Computed values

Zr$_8$C$_4$S (space group P$\bar{4}$m2) | SCAN | electronic DOS in a window of about ±0.4 eV centered on the Fermi energy 0.449 states/eV per atom
UNi$_2$Ge$_2$ (space group I4/mmm) | hybrid DFT (HSE06) | electronic DOS in a window of about ±0.4 eV centered on the Fermi energy 0.399 states/eV per atom | maximum local spin moment 2.094 μB
TaNb$_5$C$_3$Se$_6$ (space group Cm) | BEEF-vdW | electronic DOS in a window of about ±0.4 eV centered on the Fermi energy 0.252 states/eV per atom
cubic PuAl$_3$, +4.5% biaxial strain in the (001) plane | vdW-DF-cx+SOC | electronic DOS in a window of about ±0.4 eV centered on the Fermi energy 1.162 states/eV per atom | maximum local spin moment 4.683 μB | largest magnitude of the atomic orbital moment μ$_L$ 1.978 μB
dimanganese boride (space group Fddd), -1.5% biaxial strain in the (100) plane | TPSS | electronic DOS in a window of about ±0.4 eV centered on the Fermi energy 0.940 states/eV per atom
AgCd$_2$GaO$_4$ (space group Fmm2) | DFT-PBEsol | electronic DOS in a window of about ±0.4 eV centered on the Fermi energy 0.267 states/eV per atom
Co$_{12}$Ag$_3$Pd (space group P$\bar{6}$m2), on the lattice of Co12Cu3Pd | DFT (r2SCAN) | electronic DOS in a window of about ±0.4 eV centered on the Fermi energy 0.723 states/eV per atom | near-E$_F$ spin polarization -67.50 % | maximum local spin moment 1.870 μB
Cs$_2$NiRhS$_4$ (space group P2/c), -3% uniaxial strain along [010], other dimensions held | DFT (r2SCAN) | electronic DOS in a window of about ±0.4 eV centered on the Fermi energy 0.295 states/eV per atom | near-E$_F$ spin polarization 94.24 % | maximum local spin moment 0.940 μB | elastic strain energy 7.959 meV/atom | uniaxial stress (tension positive) -3.826 GPa
Ba$_2$YFe$_3$O$_8$ (space group P4/mmm), -2.25% biaxial strain in the (100) plane | BEEF-vdW | electronic DOS in a window of about ±0.4 eV centered on the Fermi energy 0.423 states/eV per atom | near-E$_F$ spin polarization -40.72 % | maximum local spin moment 3.593 μB; vs measured: unstrained Ba2YFe3O8 (P4/mmm): ordered moment 3.8 μB (for Fe, 10 K, neutron diffraction)
La$_4$PtSeS$_2$ (space group P2/m) | DFT (r2SCAN) | electronic DOS in a window of about ±0.4 eV centered on the Fermi energy 0.654 states/eV per atom
ZrPt$_2$In (space group Pm$\bar{3}$m) | DFT-PBEsol | electronic DOS in a window of about ±0.4 eV centered on the Fermi energy 0.437 states/eV per atom | maximum phonon frequency at Γ (simulation cell) 239.1 cm^-1
4Hb-TaSe2 (space group P63/mmc) | MS0 | electronic DOS in a window of about ±0.4 eV centered on the Fermi energy 0.532 states/eV per atom
Sc3IrZn2 (space group I4/mmm), I4/mmm order with 67% unlike pairs | DFT (LDA) | electronic DOS in a window of about ±0.4 eV centered on the Fermi energy 0.614 states/eV per atom
BaCrF6 (space group R-3m), spins ferromagnetic | DFT (LDA) | electronic DOS in a window of about ±0.4 eV centered on the Fermi energy 0.509 states/eV per atom | near-E$_F$ spin polarization 100 % | maximum local spin moment 1.831 μB
Ir$_5$Co (space group Amm2), spins parallel | LDA (VWN) | electronic DOS in a window of about ±0.4 eV centered on the Fermi energy 1.300 states/eV per atom | near-E$_F$ spin polarization 1.51 % | maximum local spin moment 0.904 μB
Ti₂TaMoGe₂ (space group No. 26) | OFR2 | electronic DOS in a window of about ±0.4 eV centered on the Fermi energy 0.385 states/eV per atom
Ti$_2$IrCo (space group R$\bar{3}$m) | BLYP | electronic DOS in a window of about ±0.4 eV centered on the Fermi energy 0.906 states/eV per atom | maximum local spin moment 1.107 μB
SnPt$_2$MoS$_8$ (space group P2/m), on the lattice of SnPt2MoSe8 | r2SCAN+rVV10 | electronic DOS in a window of about ±0.4 eV centered on the Fermi energy 0.304 states/eV per atom
Ni$_3$Al$_5$ (space group Cmmm) | DFT (r2SCAN) | electronic DOS in a window of about ±0.4 eV centered on the Fermi energy 0.277 states/eV per atom
Pb5Si4C3 (space group Pm), at 2 GPa | hybrid DFT (HSE06) | electronic DOS in a window of about ±0.4 eV centered on the Fermi energy 0.187 states/eV per atom
Ba$_3$Nb$_2$HfO$_9$ (space group P$\bar{3}$m1) | hybrid DFT (HSE06) | electronic DOS in a window of about ±0.4 eV centered on the Fermi energy 0.206 states/eV per atom
Fe$_2$Ni$_9$Pb (space group P4/mmm), on the lattice of Fe2Ni9Ge | optB88-vdW | electronic DOS in a window of about ±0.4 eV centered on the Fermi energy 0.840 states/eV per atom | near-E$_F$ spin polarization -43.22 % | maximum local spin moment 2.753 μB
HfPt$_6$Ag (space group Cmmm), Cmmm order | mBEEF | electronic DOS in a window of about ±0.4 eV centered on the Fermi energy 0.774 states/eV per atom
AgAuIn$_4$ (space group Ama2) | hybrid DFT (HSE06) (remark: doubtful) | electronic DOS in a window of about ±0.4 eV centered on the Fermi energy 0.294 states/eV per atom
Fe$_4$Co$_3$PdB$_4$ (space group Amm2), +3.6% shear strain between [100] and [010] | DFT (r2SCAN) | electronic DOS in a window of about ±0.4 eV centered on the Fermi energy 0.567 states/eV per atom | near-E$_F$ spin polarization -51.96 % | maximum local spin moment 2.463 μB
Ga$_3$B$_3$As$_4$Sb$_2$ (space group P3m1), on the lattice of Al3B3As4Sb2 | r2SCAN+D3(BJ) | electronic DOS in a window of about ±0.4 eV centered on the Fermi energy 0.102 states/eV per atom
dizirconium silicide (space group Pnma), +2.4% biaxial strain in the (001) plane | DFT (LDA) | electronic DOS in a window of about ±0.4 eV centered on the Fermi energy 0.973 states/eV per atom
VMo$_3$S$_7$Se (space group Cm) | optB88-vdW | electronic DOS in a window of about ±0.4 eV centered on the Fermi energy 0.308 states/eV per atom
CrSn$_2$O$_6$ (space group P4$_2$/mnm), -0.8% uniaxial strain along [110] | DFT (LDA) | electronic DOS in a window of about ±0.4 eV centered on the Fermi energy 0.255 states/eV per atom | near-E$_F$ spin polarization 99.61 % | maximum local spin moment 1.934 μB
Sc$_7$Ge$_2$Te$_2$ (space group Imm2) | DFT (r2SCAN) | electronic DOS in a window of about ±0.4 eV centered on the Fermi energy 0.883 states/eV per atom
Nb$_4$AlN$_3$ (space group P6$_3$/mmc) | r2SCAN-L | electronic DOS in a window of about ±0.4 eV centered on the Fermi energy 0.460 states/eV per atom
Ti2Nb4Ni9 (space group C2/m) | DFT-PBEsol | electronic DOS in a window of about ±0.4 eV centered on the Fermi energy 0.964 states/eV per atom | VRH shear modulus G 55.98 GPa | Young's modulus (Voigt–Reuss–Hill average) 153.6 GPa | energy relative to the Cm ordering 2.915 meV/atom | Poisson's ratio (Voigt–Reuss–Hill average) 0.371 | speed of sound (longitudinal, polycrystalline) 5.665 km/s